First-principles data

scalar-relativistic r²SCAN gives an isolated system of one neutral fluorine atom and one neutral indium atom (interaction energy as a fraction of the bare internuclear repulsion, lowest state identified) (remark: not checked against measurements) a Coulomb screening factor for atoms 1.1 Å apart of 0.00741, a Coulomb screening factor for atoms 1.2 Å apart of 0.00451, a Coulomb screening factor for atoms 1.3 Å apart of 0.00243, a Coulomb screening factor for atoms 1.4 Å apart of 0.000969, a Coulomb screening factor for atoms 1.5 Å apart of -3.42e-05 and a Coulomb screening factor for atoms 1.6 Å apart of -0.000714. RPBE//rev-vdW-DF2 gives the conversion of adsorbed H2O and adsorbed fluorine into adsorbed HF and adsorbed OH on Mo(110) (remark: not checked against measurements) a reaction energy with each species adsorbed separately of 0.29 eV.